DFT results

At the HSE06 level, thallium monofluoride (TlF) (space group Pbcm, #57) shows an ε_∞ of 4.31, an optical index n of 2.08, a n_max − n_min of 0.059, a sub-bandgap reflectance of 0.122 and an α_el of 5.12 Å³ per formula unit. When it is measured, the refractive index is 2.055 (at 589 nm).
According to HSE06, ZrIrBi (space group F-43m, #216) has an ε_∞ of 16.4, an optical index n of 4.05, a n_max − n_min of 0.000, a sub-bandgap reflectance of 0.365 and an α_el of 13.4 Å³ per formula unit.
According to r²SCAN+U and HSE06, Mg14CoMnO16 (space group P4/mmm, #123) has an ε_∞ of 3.18, an ionic contribution to the dielectric constant of 7.33, an optical index n of 1.78, a n_max − n_min of 0.015, a sub-bandgap reflectance of 0.079 and an α_el of 30.4 Å³ per formula unit.
At the HSE06 level, YBiO3 (space group C2/c, #15) shows an ε_∞ of 4.19, an optical index n of 2.05, a n_max − n_min of 0.095, a sub-bandgap reflectance of 0.118 and an α_el of 10.1 Å³ per formula unit.
At the r2SCAN level, Cu3TaTe2S2 (space group Cmm2, #35) shows an ε_∞ of 7.21, an ionic contribution to the dielectric constant of 0.29, an optical index n of 2.69, a n_max − n_min of 0.184, a sub-bandgap reflectance of 0.209 and an α_el of 30.3 Å³ per formula unit.
At the r²SCAN and r²SCAN+rVV10 level, Ba4OSe3 (space group Pmm2, #25) (remark: has imaginary modes) shows an ε_∞ of 4.62, an optical index n of 2.15, a n_max − n_min of 0.006, a sub-bandgap reflectance of 0.133, an α_el of 34.4 Å³ per formula unit and a frequency of the highest polar LO mode of 329 cm-1.
According to r2SCAN, beta-MoO3 (space group P21/c) has an ε_∞ of 5.28, an ionic contribution to the dielectric constant of 44.0, an optical index n of 2.30, a n_max − n_min of 0.505, a sub-bandgap reflectance of 0.155 and an α_el of 7.64 Å³ per formula unit. Experimentally, MoO3 (Pnma) has an electronic permittivity of 5.7 and a refractive index of 2.3.
According to HSE06, CaBiO(CO3)F (space group Pcca, #54) has an ε_∞ of 3.60, an optical index n of 1.90, a n_max − n_min of 0.141, a sub-bandgap reflectance of 0.096 and an α_el of 10.8 Å³ per formula unit.
According to r2SCAN, LuTa3O9 (space group P21/m, #11) (remark: has imaginary modes) has an ε_∞ of 4.91, an optical index n of 2.22, a n_max − n_min of 0.096, a sub-bandgap reflectance of 0.143, an α_el of 21.3 Å³ per formula unit and a frequency of the highest polar LO mode of 945 cm-1.
At the HSE06 level, Sm2SCl4 (space group C2/c) shows an ε_∞ of 4.08, an optical index n of 2.02, a n_max − n_min of 0.071, a sub-bandgap reflectance of 0.114 and an α_el of 20.7 Å³ per formula unit.
According to r²SCAN and r²SCAN+rVV10, TmAgP2Se6 (space group P-31c) has an ε_∞ of 6.93, an ionic contribution to the dielectric constant of 4.29, an optical index n of 2.63, a n_max − n_min of 0.469, a sub-bandgap reflectance of 0.202 and an α_el of 39.7 Å³ per formula unit.
According to HSE06, Ho(SeO3)Cl (space group Pnma, #62) has an ε_∞ of 3.06, an optical index n of 1.75, a n_max − n_min of 0.090, a sub-bandgap reflectance of 0.074 and an α_el of 10.7 Å³ per formula unit.